compound & symmetry & case & method & remark & result \\
\hline
amorphous HfO2 on monolayer WS2 & - & O atom (bonded to 2 Hf at 1.93 to 1.96 Å with an angle of 139°; 3.7 Å from the defect's centre; 6.6 Å into the amorphous HfO2 from the other interface) at an O vacancy (charge 0; 6.2 Å into the amorphous HfO2 from the interface) in a stack & HSE06 ΔSCF on HSE06+D3(BJ) geometries & atoms' shifts narrowly missed their lab check; one small model of the interface & core-level O 1s binding-energy shift (relative to the same atom without the defect) -0.10 eV \\
Hf1 O4 Zr1 & Pc, #7 & La replacing Hf neighboring La replacing Zr, polar orthorhombic phase, Hf and Zr in alternate (001) planes, charge 0, atom: O with 1 O at 1.50 Å, 2 Hf at 2.21 to 2.27 Å and 1 Zr at 2.40 Å, 4.5 Å from the defect & PBEsol ΔSCF on r2SCAN geometries & such values missed their lab check; less sure, as charge may have moved towards the hole & core-level O 1s binding-energy shift (relative to the same site in the perfect crystal) 2.86 eV; core-level O 1s binding-energy shift (relative to the mean over O's sites in the perfect crystal) 2.63 eV \\
amorphous Ga-Zn-O with Ga:Zn = 1:2 & - & O atom (neighbours Ga at 1.88 Å (which has 4 O), Ga at 1.88 Å (4 O), Zn at 1.95 Å (4 O)), pristine structure from quench run 5 & LAK ΔSCF on r2SCAN geometries & not checked against measurements; a learned potential made the glass & core-level O 1s binding-energy shift (relative to its element's mean in the defect-free film) 0.17 eV \\
HfO$_{2}$ on SiO$_{2}$ (both amorphous) & - & O atom (bonded to 1 Si at 1.62 Å and 2 Hf at 2.06 to 2.34 Å; 4.0 Å from the defect's centre; 0.9 Å into the amorphous HfO2 from the interface) at an O vacancy with added H (charge +1; 1.2 Å into the amorphous HfO2 from the interface) in a stack & HSE06 ΔSCF & atoms' shifts narrowly missed their lab check; one small model of the interface & core-level O 1s binding-energy shift (relative to the same atom without the defect) 0.38 eV \\
amorphous InGaZnO_x (In/Ga/Zn molar ratio 2/1/3) & - & O atom (neighbours Zn at 1.89 Å (which has 4 O), Zn at 1.96 Å (5 O), Zn at 2.09 Å (5 O), In at 2.12 Å (4 O); 2.89 Å from the defect) at interstitial H (charge -1; as H on metal; nearest metals In at 1.8 Å, Zn at 2.4 Å, Zn at 2.5 Å, In at 2.8 Å and Zn at 3.0 Å) & r2SCAN ΔSCF & not checked against measurements; a learned potential made the glass; usually not the lowest form at this charge; without the cell's charged background, about 0.2 eV higher per unit of positive charge & core-level O 1s binding-energy shift (relative to its element's mean in the defect-free film) 0.05 eV \\
amorphous In-Zn-O with In:Zn = 1:1 & - & O atom (neighbours Zn at 1.90 Å (which has 4 O), Zn at 1.98 Å (4 O), Zn at 2.00 Å (4 O), In at 2.13 Å (5 O)), pristine structure from quench run 7 & r2SCAN ΔSCF & not checked against measurements; a learned potential made the glass & core-level O 1s binding-energy shift (relative to its element's mean in the defect-free film) 0.08 eV \\
amorphous InGaZnO$_{4}$ capped with amorphous SiO$_{2}$ (model no. 2) & - & O atom (bonded to 1 Ga at 1.85 Å, 1 Zn at 2.01 Å and 1 In at 2.13 Å; 3.1 Å from the defect's centre; 4.5 Å into the amorphous InGaZnO4 from the interface) at an O vacancy with added F (charge +1; 1.9 Å into the amorphous InGaZnO4 from the interface) in a stack & HSE06 ΔSCF & atoms' shifts narrowly missed their lab check; one small model of the interface & core-level O 1s binding-energy shift (relative to the mean line inside the amorphous InGaZnO4 without the defect) 0.16 eV \\
beta-Ga$_{2}$O$_{3}$ & C2/m, #12 & Be replacing Ga neighboring interstitial H, charge 0, on the Ga site with 4 O at 1.84 to 1.87 Å, atom: O with 1 H at 0.97 Å, 1 Be at 1.94 Å and 2 Ga at 2.08 Å, 1.0 Å from the defect & HSE06 ΔSCF on r2SCAN geometries & such values missed their lab check & core-level O 1s binding-energy shift (relative to the same site in the perfect crystal) 1.66 eV; core-level O 1s binding-energy shift (relative to the mean over O's sites in the perfect crystal) 1.43 eV \\
amorphous Ga-Zn oxide (Ga:Zn = 2:1) & - & O atom (neighbours Ga at 1.87 Å (which has 4 O), Ga at 1.87 Å (4 O), Zn at 1.92 Å (4 O); 3.9 Å from the defect) at an O vacancy (charge 0; the missing O was bonded to 3 Ga; nearest metals Ga at 1.4 Å, Ga at 2.2 Å, Ga at 2.8 Å, Zn at 3.3 Å and Ga at 3.3 Å) & LAK ΔSCF on r2SCAN geometries & not checked against measurements; a learned potential made the glass & core-level O 1s binding-energy shift (relative to its element's mean in the defect-free film) 0.70 eV \\
bare, unpassivated amorphous Al$_{2}$O$_{3}$ & - & O atom (bonded to C) of intact adsorbed CO, coverage 0.90 × 10¹⁴ cm⁻² & r2SCAN ΔSCF on r2SCAN+rVV10 geometries & not checked against measurements; one small patch, and a learned potential made the glass; less sure, as electrons probably drifted into a level that the hole pulls down & core-level O 1s binding-energy shift (relative to O bonded to C in gaseous CO) -1.04 eV; final-state (screening) part of the O 1s shift (relative to O bonded to C in gaseous CO) -2.55 eV \\
amorphous In-Ga-Zn oxide (In:Ga:Zn = 1:1:2) & - & O atom (of a hydroxyl; neighbours Zn at 1.98 Å (which has 4 O), In at 2.24 Å (6 O), In at 2.39 Å (6 O); H at 0.968 Å; 0.97 Å from the defect) at interstitial H (charge -1; as a hydroxyl; nearest metals Zn at 2.4 Å, In at 2.6 Å, In at 2.7 Å, Ga at 2.9 Å and Zn at 2.9 Å) & r2SCAN ΔSCF & a learned potential made the glass; it may ionize in a larger cell; metals trap two of the electrons, and in HSE06 such forms are almost never as stable as charge +1; includes a lasting rearrangement of the glass; without the cell's charged background, about 0.2 eV higher per unit of positive charge & core-level O 1s binding-energy shift (relative to its element's mean in the defect-free film) 1.55 eV \\
amorphous Al2O3 on amorphous In3GaZn2O8 & - & O atom (bonded to 2 Al at 1.84 to 2.01 Å and 2 In at 2.06 to 2.29 Å; 4.4 Å from the defect's centre; 0.6 Å into the amorphous In3GaZn2O8 from the interface) at an O vacancy (charge +2; 1.2 Å into the amorphous Al2O3 from the interface) in a stack & HSE06 ΔSCF & atoms' shifts narrowly missed their lab check; one small model of the interface; includes a wider rearrangement of the stack & core-level O 1s binding-energy shift (relative to the same atom without the defect) 1.29 eV \\
amorphous InGaZnO_x (In/Ga/Zn molar ratio 2/1/1) & - & O atom (of a hydroxyl; neighbours Zn at 2.02 Å (which has 5 O), In at 2.19 Å (6 O), In at 2.56 Å (5 O); H at 0.981 Å; 0.98 Å from the defect) at two interstitial H from a split H2 (charge 0; as one H on metal and a hydroxyl; the metals nearest to either H are In at 1.7 Å, Zn at 2.5 Å, Ga at 2.6 Å, In at 2.6 Å and Ga at 3.0 Å) & r2SCAN ΔSCF & a learned potential made the glass; the structure isn't a minimum in HSE06 & core-level O 1s binding-energy shift (relative to its element's mean in the defect-free film) 1.48 eV \\
baddeleyite-type HfO$_{2}$ & - & Sc replacing Hf neighboring interstitial H, charge 0, atom: O with 1 H at 0.99 Å, 2 Hf at 2.16 to 2.24 Å and 1 Sc at 2.19 Å, 1.0 Å from the defect & r2SCAN ΔSCF & such values missed their lab check & core-level O 1s binding-energy shift (relative to the same site in the perfect crystal) 1.91 eV; core-level O 1s binding-energy shift (relative to the mean over O's sites in the perfect crystal) 1.67 eV; initial-state part of the O 1s shift (relative to the same site in the perfect crystal) 1.26 eV; final-state (screening) part of the O 1s shift (relative to the same site in the perfect crystal) 0.65 eV \\
Al$_{2}$O$_{3}$ on InGaZnO$_{4}$ (both amorphous) & - & O atom (bonded to 1 H at 0.97 Å and 1 Sn at 1.96 Å with an angle of 109°; bonded to the added H and Sn; 1.1 Å into the amorphous InGaZnO4 from the interface) at Sn on Ga's site with added H (charge +2; 1.1 Å into the amorphous InGaZnO4 from the interface) in a stack & HSE06 ΔSCF & atoms' shifts narrowly missed their lab check; one small model of the interface; includes a wider rearrangement of the stack & core-level O 1s binding-energy shift (relative to the same atom without the defect) 1.40 eV \\
Si$_{0.5}$Ge$_{0.5}$(100) with Si–OH and Ge–H on every dimer, alternating sides along the dimer row & - & O atom (in O3Ru; bonded to Ru, and to 2 Si of the surface) of reacted RuO4 (split into O2Ru (on Ge and Si), O (on Si) and O (on Ge and Si)), coverage 0.82 × 10¹⁴ cm⁻² & r2SCAN ΔSCF on r2SCAN+rVV10 geometries & not checked against measurements; one random arrangement of the alloy; other products may be lower & core-level O 1s binding-energy shift (relative to O bonded to Ru in gaseous RuO4) -2.98 eV; initial-state part of the O 1s shift (relative to O bonded to Ru in gaseous RuO4) -1.57 eV; final-state (screening) part of the O 1s shift (relative to O bonded to Ru in gaseous RuO4) -1.41 eV \\